Q: What does DFT-r2SCAN give for hexagonal lithium zinc antimonide (#186)?
A: The average on-site harmonic force constant for lithium is 18 N/m, the average on-site harmonic force constant for zinc is 80 N/m and the average on-site harmonic force constant for antimony is 112 N/m.

Task: estimate the r2SCAN+SOC result for holes in Bi3O3S (R-3) (remark: The undoped crystal's own electrons and holes change the coefficient by 10 μV/K or more up to 10²¹ per cm³ at 300 K, up to 10²¹ at 600 K and up to 10²¹ at 900 K, and the second set's often at heavier doping and lower temperature too. Those values hang on the overlap, and on giving electrons and holes the same relaxation time. r2SCAN can close a real gap. HSE06 gives these bands no gap).
Answer: Seebeck coefficient at 600 K and a carrier concentration of 1e+18 cm⁻³ 4 μV/K, Seebeck coefficient at 600 K and a carrier concentration of 1e+19 cm⁻³ 4 μV/K, Seebeck coefficient at 600 K and a carrier concentration of 1e+20 cm⁻³ 5 μV/K and Seebeck coefficient at 600 K and a carrier concentration of 1e+21 cm⁻³ 14 μV/K

Q: What does r2SCAN+rVV10 give for orthorhombic CuO2F (#20) (at T = 600 K)?
A: The phononic part of the thermal conductivity for heat flow along the crystallographic a axis is 7.5 W/m-K, the lattice thermal conductivity κl in the b direction is 1.4 W/m-K and the c-axis phonon thermal conductivity kph is 4.0 W/m-K.

Q: What does DFT-r2SCAN give for trigonal PtSrTeO6 (#149) (at T = 600 K)?
A: The 50% thermal conductivity accumulation frequency is 73 1/cm and the 90% thermal conductivity accumulation frequency is 178 1/cm.

Q: What does HSE06+SOC give for Ni2In-type calcium dihydride (#194)?
A: The electrical conductivity per relaxation time σ/τ of the undoped material at 900 K is 0.00083 ×10¹⁸ per Ω m s.

Q: What does r2SCAN+SOC give for n-type carriers in cubic Ba2ZnUO6 (barium zinc uranium oxide) (#225) (remark: The undoped crystal's own electrons and holes change the coefficient by 10 μV/K or more up to 10¹⁹ per cm³ at 900 K, and the second set's often at heavier doping and lower temperature too. Those values, of which some even have their sign reversed, hang on the gap, and on giving electrons and holes the same relaxation time. r2SCAN usually makes a gap too narrow. HSE06 gives these bands a gap of 3.27 eV; The electrons are so heavy that they may hop rather than move in bands, which the calculation assumes)?
A: The maximum S²σ/τ at 300 K is 0.16 ×10¹⁰ W/(m K² s), the maximum S²σ/τ at 600 K is 0.081 ×10¹⁰ W/(m K² s) and the maximum S²σ/τ at 900 K is 0.054 ×10¹⁰ W/(m K² s).

Q: What does DFT-r2SCAN give for monoclinic YKSiS4 (#4)?
A: The E_above_hull is 0.0 meV per atom, the atomisation energy per atom is 4.71 eV per atom and the density ρ is 2.72 g/cm^3.

Q: What does r2SCAN+U give for monoclinic FePO4F (#15) (at T = 300 K)?
A: The κ-weighted median phonon group velocity for transport along the most conductive direction is 2.6 km s⁻¹ and the κ-weighted median phonon lifetime for transport along the most conductive direction is 4.6 ps.